Simulation summary

r²SCAN predicts that titanium silicide (Ti2Si) (P6_3/mmc) has an elastic constant C11 of 284 GPa, an elastic constant C12 of 108 GPa, an elastic constant C13 of 61.1 GPa, an elastic constant C33 of 304 GPa and an elastic constant C44 of 87.4 GPa.
HSE06 predicts that La1 O6 Sb1 Zr1 (P-31c) has a theoretical smallest direct band-gap energy Eg,dir of 5.48 eV, a theoretical band gap with SOC of 5.39 eV and a theoretical smallest same-k valence-to-conduction gap with SOC of 5.47 eV.
r²SCAN predicts that calcium copper oxychloride (I4/mmm) has a magnetic moment of 0.0 Bohr magnetons per atom.
r2SCAN+U gives calcium yttrium vanadium oxide (Ca3YV4O12) (Pm) a bulk elastic modulus of 194 GPa.
r²SCAN predicts that double half-Heusler Ti2Ni2InSb has an energy above the ground-state hull of 0.0 meV per atom, an E_coh of 4.49 eV atom⁻¹, a ρ_calc of 7.26 g/cm^3 and a formation energy with SOC of -0.549 eV atom⁻¹.
r²SCAN predicts that YHf2Sn (Cmcm) has an intraband plasma frequency of 2.02 eV, a square root of the mean-square Fermi velocity of 2.61 ×10⁵ m/s, an interconnect figure of merit ρλ of 36.9 ×10⁻¹⁶ Ω m², a minimum plasma frequency of 1.09 eV, an ωp,max of 2.65 eV and a product of bulk resistivity and mean free path (ρ0λ) along the optimal axis of 22.5 ×10⁻¹⁶ Ω m².
HSE06 gives Tl2FeVF6 (I4/mmm) a maximum absolute site-projected moment within Fe spheres of 3.46 Bohr magnetons and a maximum absolute site-projected moment within V spheres of 2.29 Bohr magnetons.
r²SCAN predicts that intermetallic Mg3NiPd2 (P-3m1) (remark: elastically unstable) has a ρ_calc of 6.32 g/cm^3.
r²SCAN predicts that intermetallic ZrMo3 (P4/mmm) has a distance between nearest molybdenum atoms of 2.74 Å and a minimum Zr–Mo interatomic distance of 2.87 Å.
r2SCAN shifted to the HSE06 gap gives strontium metavanadate (C2/c) a n(589 nm) at 14° from c of 1.85, a n (λ = 589 nm, E at 33° to a) of 1.89 and a refractive index along the b axis at 589 nm of 1.94.
r²SCAN predicts that Cu1 Ga2 Ge1 O6 (P1) has a shear modulus of 78.7 GPa, an E-modulus of 208 GPa, a Poisson's ratio σ of 0.32, a ρ_calc of 6.34 g/cm^3, an incompressibility K of 184 GPa and a universal anisotropy of 1.2.
r2SCAN+U gives lanthanum chromium fluoride (LaCrF6) (R-3m) an E_form of -3.7 eV atom⁻¹.
r²SCAN gives Al2GeS4 (Cccm) an electron DOS mass mde of 2.7 mₑ, an effective density of states in the conduction band at 300 K of 1.1e+20 cm⁻³, an energy of the next conduction band above the lowest one of 0.00 eV, a mh* of 0.67 mₑ, a valence band DOS mass of 1.1 mₑ and an effective valence band density of states (300 K) of 3e+19 cm⁻³.
r²SCAN gives AgPtAsO6 (P-31c) a bulk/shear modulus ratio of 3.42, a longitudinal wave velocity of 4.68 km/s, a transverse sound velocity of 2.15 km/s, a Debye velocity of 2.42 km/s, a TD of 321 K and a theoretical minimum κL of 0.99 W/(m K).
r2SCAN+rVV10 predicts that Br2 Ce1 I4 Tl2 (C2/m) has a n(Tl 6s) per atom summed over filled states of 2.0, a normalized first moment of the occupied Tl 6s projected density of states about the VBM of -3.95 eV, a n(Tl 6p) per atom summed over filled states of 0.8, a n(Ce 5d) per atom summed over filled states of 2.1, a n(Ce 4f) per atom summed over filled states of 1.0 and a normalized first moment of the occupied Ce 4f projected density of states about the VBM of -0.77 eV.
r²SCAN predicts that hafnium titanium gold carbide (Hf2TiAuC) (P4/mmm) has a n(Hf 5d) per atom summed over filled states of 3.0, a mean energy of the filled hafnium 5d states measured from the Fermi level of -2.77 eV, a n(Ti 3d) per atom summed over filled states of 2.8, a mean energy of the filled titanium 3d states measured from the Fermi level of -2.09 eV, a n(Au 5d) per atom summed over filled states of 9.4 and a mean energy of the filled gold 5d states measured from the Fermi level of -5.08 eV.